{"compound": "yttrium zirconium nitride (Y₃Zr₂N₄)", "space_group": "P3̄m1", "system": "neutral Zr-on-Y antisite defect (ZrY) (6-fold site), cell size N_atoms = 36", "method": "HSE12s", "density of states within about 0.4 eV of the Fermi level [states/eV per atom]": 0.322}
{"compound": "In4AlP4As", "space_group": "I-4m2", "system": "Zn substituting for Al, 1 in 5", "method": "r2SCAN+rVV10", "substitution energy [eV]": 1.42}
{"compound": "Hf-Ta-Fe compound Hf₅TaFe₄", "space_group": "P4/mmm", "system": "(101) facet, 9.2 Å slab", "method": "hybrid DFT (HSE06)", "computed band gap [eV]": 0.00}
{"compound": "Sc-Ir-Ga compound ScIr₂Ga₄", "space_group": "R3̄m", "system": "neutral vacant Ga site (VGa) (11-fold site), relative to the pure elements, supercell of 49 atoms", "method": "vdW-DF2", "remark": "doubtful: it includes the strain energy of another functional's geometry", "formation energy [eV]": 0.02}
{"compound": "calcium indium aluminum sulfide (CaInAlS₄)", "space_group": "Cmcm", "system": "neutral In-on-Al antisite defect (InAl), cell size N_atoms = 28", "method": "GW (G0W0@r2SCAN)", "computed widest gap near the Fermi level [eV]": 3.056, "computed gap between filled and empty levels [eV]": 3.056}
{"compound": "rubidium cobalt oxide (RbCo₃O₆)", "space_group": "C2/m", "system": "(010) facet, 4.2 Å slab", "method": "DFT (PBEsol)", "surface energy [J/m²]": 1.21}
{"compound": "β-CuPd", "system": "Cd-for-Cu substitution (CdCu), site fraction 1/16", "method": "DFT (r2SCAN)", "substitution energy [eV]": -0.66}
{"compound": "B2 RuAl", "space_group": "Pm-3m", "method": "HISS", "density of states within about 0.4 eV of the Fermi level [states/eV per atom]": 0.546}
{"compound": "HfTaC2", "space_group": "P4/nmm", "system": "(100) surface, 9.6 Å film", "method": "PET-OMat-S (machine-learned potential)", "surface energy [J/m²]": 3.09}
{"compound": "V-Pd compound V₂Pd₃", "space_group": "Cmcm", "system": "(001) facet, 6.5 Å slab", "method": "DFT (r2SCAN)", "surface energy [J/m²]": 1.48}
{"compound": "Yb-Pt compound YbPt₅", "space_group": "P6/mmm", "method": "DFT (r2SCAN)", "lattice constant a [Å]": 5.317, "lattice constant c [Å]": 4.391, "density [g/cm³]": 17.74, "mean distance to the nearest neighbour [Å]": 2.734, "mean distance from Pt to its 6 nearest neighbours [Å]": 2.671}
{"compound": "platinum nickel antimonide (PtNiSb₄)", "space_group": "P2/m", "system": "(110) facet, 6.3 Å slab", "method": "DFT (PBEsol)", "electron affinity [eV]": 4.50}